DFT results

compound  space group  functional  result
TiBiO<sub>3</sub>  R3m  MACE-MPA-0 (machine-learned potential)  elastic stiffness c44 45.36 GPa; isotropic Poisson ratio (VRH) 0.308; isotropic aggregate V<sub>P</sub> 4.700 km s⁻¹; speed of sound (shear waves, polycrystal) 2.474 km s⁻¹; elastic Debye temperature θ<sub>D</sub> 349.2 K
ordered In<sub>0.5</sub>Al<sub>0.5</sub>P  P3m1  PET-OMAD-S (machine-learned potential)  elastic stiffness c44 29.23 GPa; isotropic Poisson ratio (VRH) 0.296; Vickers hardness H<sub>V</sub> from an empirical formula 5.195 GPa; isotropic aggregate V<sub>P</sub> 5.664 km s⁻¹; speed of sound (shear waves, polycrystal) 3.048 km s⁻¹; elastic Debye temperature θ<sub>D</sub> 357.1 K
HgZnSeTe  R3m  Stillinger-Weber (force field)  elastic stiffness c44 20.04 GPa; isotropic Poisson ratio (VRH) 0.345; isotropic aggregate V<sub>P</sub> 3.380 km s⁻¹; speed of sound (shear waves, polycrystal) 1.643 km s⁻¹; elastic Debye temperature θ<sub>D</sub> 181.7 K
AlNi<sub>6</sub>Cr  P4/mmm  MACE-MPA-0 (machine-learned potential)  elastic stiffness c44 136.1 GPa; isotropic Poisson ratio (VRH) 0.271; isotropic aggregate V<sub>P</sub> 6.294 km s⁻¹; speed of sound (shear waves, polycrystal) 3.530 km s⁻¹; elastic Debye temperature θ<sub>D</sub> 523.0 K